PET-MAD-S 1.6 (machine-learned potential) run on In6N3PAs2 (space group Cm), neutral In antisite on the As site (In_As) (site 2 of 2), pure-element reservoirs, 36-atom supercell finished: formation energy E_f = 2.00 eV
r2SCAN run on YRuP (space group P-62m), Au incorporated on the Ru sublattice (Au_Ru), 1 in every 9 substituted finished: a-axis lattice constant = 6.794 Å, c = 3.895 Å, average nearest-neighbor distance at the 12-coordinate dopant site = 2.950 Å, change in cell volume per atom = 1.577 %
r2SCAN run on TiAu2Cu (space group P4/mmm), (110) surface, 8.4 Å thick film finished: surface energy per unit area = 1.38 J m⁻²
r2SCAN+rVV10 run on PtSe2Br2 (space group C2/m), sheet, 2 layers finished: electron affinity (EA) = 5.33 eV
PBEsol run on Ta2MoFe (space group Fm-3m), (110) surface, 6.6 Å thick film (remark: doubtful) finished: electron work function = 4.72 eV
PET-MAD-S 1.6 (machine-learned potential) run on Ir3Rh5Sn4 (space group Pm) finished: V/N = 15.8 Å³/atom
LDA run on LaRhGa (space group P4/nmm) finished: electronic DOS in a window of about ±0.2 eV centered on the Fermi energy = 0.778 states/eV per atom
BLYP run on Mn2Au4Pd3 (space group C2/m) (remark: not the ground state) finished: magnetization M = 0.96 μ_B/atom